Computed values

1. CdSnO3 (R-3c): PET-OMat-S (machine-learned potential) frequency of the lowest Γ-point optical mode (negative values denote imaginary frequencies) -83.68 cm⁻¹